Computed values

## Cu in Fm-3m, Ti-Ti pair (Ti on Cu's site), 108-site supercell
RPBE on rescaled r2SCAN geometries results
remark: the same calculation in r2SCAN missed its lab check on indium's pairs in Cu and Ag; the interaction reaches far, so further shells and periodic images may matter
binding energy of the lowest-energy configuration found (positive = attractive): 0.116 eV

## single Ga atom on free-standing graphene with a six-atom vacancy (one ring removed) whose 6 edge atoms are each terminated by one H
RPBE on r2SCAN+rVV10 geometries results
remark: the same calculation in r2SCAN+rVV10 missed its lab check
E_b at the lowest-energy site, relative to the free atom (positive = bound): 0.67 eV
energy of the transition state for crossing the sheet, with the free atom as zero: 1.10 eV
energy at the most stable site relative to an adatom on the pristine sheet: -0.19 eV
transition-state energy of through-layer migration, adatom on the pristine layer as reference: 1.58 eV

## Co single atom on defective free-standing 1H-WSe2 monolayer with a four-atom vacancy (1 W + 3 neighbouring Se) cut from the upper side
rev-vdW-DF2 on r2SCAN+rVV10 geometries results
remark: the same calculation in r2SCAN+rVV10 missed its lab check
E_b at the lowest-energy site, relative to the free atom (positive = bound): 5.38 eV
energy of the transition state for crossing the sheet, with the free atom as zero: -5.14 eV
energy at the most stable site relative to an adatom on the pristine sheet: -3.31 eV
transition-state energy of through-layer migration, adatom on the pristine layer as reference: -3.07 eV

## cubic Al in Fm-3m, #225, substitutional-interstitial Cu-O pair (Cu on the Al site), separated by 4.43 Å, 1 host atom adjacent to both, 4 Al around O, 108-site supercell
PBEsol on rescaled r2SCAN geometries results
remark: not checked against measurements; takes r2SCAN's k-mesh correction, which is too large for this functional; may not be converged with the k-mesh
binding energy (positive for attraction): 0.030 eV

## single Y atom on S-deficient freestanding monolayer 1T-PtS2, one S atom removed from the top surface
RPBE on r2SCAN+rVV10 geometries results
remark: the same calculation in r2SCAN+rVV10 missed its lab check
E_b at the lowest-energy site, relative to the free atom (positive = bound): 5.77 eV
energy of the transition state for crossing the sheet, with the free atom as zero: -3.75 eV
energy at the most stable site relative to an adatom on the pristine sheet: -2.00 eV
transition-state energy of through-layer migration, adatom on the pristine layer as reference: 0.01 eV

## Al adatom on freestanding h-BN monolayer with a one-ring, six-atom pore, 6 rim atoms each bonded to one H
HSE06+rVV10 on r2SCAN+rVV10 geometries results
remark: the same calculation in r2SCAN+rVV10 missed its lab check
E_b at the lowest-energy site, relative to the free atom (positive = bound): 0.65 eV
energy of the transition state for crossing the sheet, with the free atom as zero: 0.44 eV
energy at the most stable site relative to an adatom on the pristine sheet: -0.32 eV
transition-state energy of through-layer migration, adatom on the pristine layer as reference: 0.76 eV

## one Ru atom on substrate-free monolayer 1H-WS2 with a W-centred vacancy complex that includes all six S neighbours, three from each face
rev-vdW-DF2 on r2SCAN+rVV10 geometries results
remark: the same calculation in r2SCAN+rVV10 missed its lab check; the empty opening is metastable
E_b at the lowest-energy site, relative to the free atom (positive = bound): 7.93 eV
energy at the most stable site relative to an adatom on the pristine sheet: -5.06 eV

## Hf single atom on free-standing 1L 1T-PtSe2 with one V_Pt
RPBE on r2SCAN+rVV10 geometries results
remark: the same calculation in r2SCAN+rVV10 missed its lab check; may not be converged; the atom pulls one of the sheet's from its place; a much deeper state that heals the lattice may be missing
E_b at the lowest-energy site, relative to the free atom (positive = bound): 11.21 eV

## lone Pd adatom on a suspended h-BN sheet, one layer thick, with a tetravacancy of one N and its three neighbours, its 6 edge atoms replaced by O
rev-vdW-DF2 on r2SCAN+rVV10 geometries results
remark: the same calculation in r2SCAN+rVV10 missed its lab check; a site away from the opening is lower
E_b at the lowest-energy site, relative to the free atom (positive = bound): 0.50 eV
energy at the most stable site relative to an adatom on the pristine sheet: 0.61 eV

## one Sn atom on free-standing monolayer h-BN with a 21.8° tilt boundary of pentagons and heptagons, with N-N bonds
RPBE on r2SCAN+rVV10 geometries results
remark: the same calculation in r2SCAN+rVV10 missed its lab check
E_b at the lowest-energy site, relative to the free atom (positive = bound): 1.62 eV
energy of the transition state for crossing the sheet, with the free atom as zero: 2.31 eV
energy at the most stable site relative to an adatom on the pristine sheet: -1.58 eV
transition-state energy of through-layer migration, adatom on the pristine layer as reference: 2.36 eV

## cubic Ir in Fm-3m, #225, O_Ir–O_Ir pair (both O atoms off-center), 108-site supercell, 5.82 Å apart, on lattice sites 4.72 Å apart, sharing no host neighbours, each O beside 3 Ir
RPBE on rescaled r2SCAN geometries results
remark: the same calculation in r2SCAN missed its lab check on indium's pairs in Cu and Ag; may include binding to the vacancy beside O; the interaction reaches far, so further shells and periodic images may matter
binding energy (positive for attraction): 0.075 eV

## single In atom on S-deficient freestanding monolayer 1T-HfS2, one S atom removed from the top surface
RPBE on r2SCAN+rVV10 geometries results
remark: the same calculation in r2SCAN+rVV10 missed its lab check
E_b at the lowest-energy site, relative to the free atom (positive = bound): 1.75 eV
energy of the transition state for crossing the sheet, with the free atom as zero: 2.04 eV
energy at the most stable site relative to an adatom on the pristine sheet: 0.01 eV
transition-state energy of through-layer migration, adatom on the pristine layer as reference: 3.81 eV

## one Re atom on free-standing graphene with a single C vacancy
HSE06+rVV10 on r2SCAN+rVV10 geometries results
remark: the same calculation in r2SCAN+rVV10 missed its lab check; a second code binds it more weakly
E_b at the lowest-energy site, relative to the free atom (positive = bound): 7.96 eV
energy of the transition state for crossing the sheet, with the free atom as zero: -4.20 eV

## single Pd atom on freestanding 1H-phase MoS2 monolayer with both S atoms removed from each of two neighbouring columns
HSE06+rVV10 on r2SCAN+rVV10 geometries results
remark: the same calculation in r2SCAN+rVV10 missed its lab check
E_b at the lowest-energy site, relative to the free atom (positive = bound): 4.00 eV
energy of the transition state for crossing the sheet, with the free atom as zero: -1.49 eV
energy at the most stable site relative to an adatom on the pristine sheet: -1.84 eV
transition-state energy of through-layer migration, adatom on the pristine layer as reference: 0.67 eV

## lone W atom on a substrate-free pristine 1H-TaS2 single layer
RPBE on rev-vdW-DF2 geometries results
remark: the same calculation in r2SCAN+rVV10 missed its lab check
E_b at the lowest-energy site, relative to the free atom (positive = bound): 5.68 eV
energy of the transition state for crossing the sheet, with the free atom as zero: -3.25 eV

## Cu adatom on suspended single-layer 1H-MoS2 with a single Re_Mo substitution
r2SCAN+rVV10 results
remark: this method missed its lab check
E_b at the lowest-energy site, relative to the free atom (positive = bound): 1.87 eV
energy of the transition state for crossing the sheet, with the free atom as zero: 1.43 eV
energy relative to bulk Cu at its deepest site: 2.26 eV
transition-state energy of through-layer migration, bulk copper as reference: 5.57 eV
energy at the most stable site relative to an adatom on the pristine sheet: -0.09 eV
transition-state energy of through-layer migration, adatom on the pristine layer as reference: 3.21 eV